Simulation summary

We ran DFT (r2SCAN) on TiHf3N [C2/m, No. 12] and found that its theoretical density is 11.26 g/cm³, its energy relative to the most stable decomposition products is 90 meV/atom, its energy of cohesion is 6.49 eV atom⁻¹ and its N(E_F) is 0.96 per eV per atom.
We ran DFT (r2SCAN) on AuCu8 [I4/mmm, No. 139] and found that its theoretical density is 10.70 g/cm³, its energy relative to the most stable decomposition products is 10 meV/atom, its energy of cohesion is 3.85 eV atom⁻¹ and its N(E_F) is 0.29 per eV per atom.
We ran DFT (r2SCAN) on Ag2GeTeS2 [Cc] and found that its theoretical density is 5.46 g/cm³, its energy relative to the most stable decomposition products is 58 meV/atom and its energy of cohesion is 3.16 eV atom⁻¹.
When CuLi2P [P6_3/mmc, No. 194] is calculated with DFT (r2SCAN), the theoretical density is 3.37 g/cm³, the energy relative to the most stable decomposition products is -56 meV/atom, the energy of cohesion is 3.24 eV atom⁻¹ and the N(E_F) is 0.09 per eV per atom.
We ran r²SCAN+rVV10 on C6O2N4F6 [P21/c] and found that its theoretical density is 2.19 g/cm³, its energy relative to the most stable decomposition products is 340 meV/atom and its energy of cohesion is 5.00 eV atom⁻¹.
When RbNaS [P4/nmm] is calculated with r²SCAN+rVV10, the theoretical density is 2.86 g/cm³, the energy relative to the most stable decomposition products is -48 meV/atom and the energy of cohesion is 2.98 eV atom⁻¹.
When Li4HfTe4 [I-42m] is calculated with r²SCAN+rVV10, the theoretical density is 4.35 g/cm³, the energy relative to the most stable decomposition products is 99 meV/atom and the energy of cohesion is 3.59 eV atom⁻¹.
We ran r²SCAN+U on Mo3Zn2Rb2O12 [P2_1/c, No. 14] and found that its theoretical density is 4.05 g/cm³ and its energy relative to the most stable decomposition products is -13 meV/atom.